Calculated properties

Crystal; Space group; Case; Functional; Remark; Result
wurtzite-type ZnO with calcium substituted on 25% of the cation sites; -; stress-free, one quasi-random Zn36Ca12O48 cell, uniform polarization reversal through the layered hexagonal structure; DFT-PBEsol; not checked against measurements; "switching barrier 79.3 meV per formula unit; energy of the reversed state relative to the start, with the dopants left in place 4.9 meV per formula unit; spontaneous polarization (half the charge switched along c) 72.1 μC/cm²"
molybdenum (Mo); Im-3m, no. 229; free-standing (100) slab, 0.63 nm thick,, 4 atomic layers, with 10.1 H atoms/nm² adsorbed in an ordered layer on the top face; RPBE on rescaled r²SCAN geometries; -; density of states at the Fermi level (per atom of the conductor) 1.07 states/(eV atom)
WAl4; Cm; -; RPBE//rev-vdW-DF2; not checked against measurements; "harmonic free energy of formation at 200 °C -0.122 eV/atom; harmonic free energy of formation at 300 °C -0.119 eV/atom; harmonic free energy of formation at 400 °C -0.115 eV/atom"
glassy Ga₂O₃; -; "Ga atom (bonded to 5 O; 3.90 Å from the defect) at interstitial H (charge -1; as a hydroxyl; nearest metals Ga at 2.3 Å, Ga at 2.5 Å, Ga at 2.6 Å, Ga at 2.9 Å and Ga at 3.2 Å)"; DFT (r2SCAN); "such values missed their lab check; a learned potential made the glass; metals trap two of the electrons, and in HSE06 such forms are almost never as stable as charge +1; includes a lasting rearrangement of the glass"; "quadrupole coupling C_Q of ⁷¹Ga -13.6 MHz; field-gradient asymmetry η 0.70"
2H-molybdenum disulphide; P6₃/mmc, no. 194; O–vacancy defect pair (OS–VS), 2H polytype, at the measured lattice, charge 0, C3v symmetry; RPBE; -; mean distance from O to 3 Mo neighbours (for the defect's O) 2.057 Å
dissociation of adsorbed SiBrCH₃ into adsorbed CH₃ and SiBr on the Si-terminated Mo₃Si(110) surface; -; -; harmonic transition-state theory on rev-vdW-DF2; this method missed its lab check on barriers; "log10 of the forward rate constant in s⁻¹ (200 °C) -1.5; log10 of the forward rate constant in s⁻¹ (300 °C) 0.9; log10 of the forward rate constant in s⁻¹ (400 °C) 2.6; log10 of the backward rate constant in s⁻¹ (300 °C, per site at unit coverages) 2.9"
magnesia (MgO); -; substitutional Al on the Mg site (AlMg), charge +1, no free-carrier scattering, 1e20 defects/cm³; PBEsol (partly with r²SCAN force constants) + T-matrix and Boltzmann transport; "the same calculation in r2SCAN missed its lab check on dopants that give free carriers; the defect's scattering is probably a little low"; "mean phonon-defect scattering rate from the force-constant change alone (2 THz) 0.068 ns⁻¹; mean phonon-defect scattering rate from the force-constant change alone (3 THz) 0.33 ns⁻¹; mean phonon-defect scattering rate from the force-constant change alone (4 THz) 1.1 ns⁻¹; mean phonon-defect scattering rate from the force-constant change alone (6 THz) 15 ns⁻¹; mean phonon-defect scattering rate from the force-constant change alone (8 THz) 62 ns⁻¹; mean phonon-defect scattering rate from the force-constant change alone (12 THz) 73 ns⁻¹"
CHC(O)CH₂O* + O* → CHC(O)CHO* + OH* step on the (111) surface of Cu; -; -; RPBE//rev-vdW-DF2; -; activation barrier from the separately adsorbed reactants 1.12 eV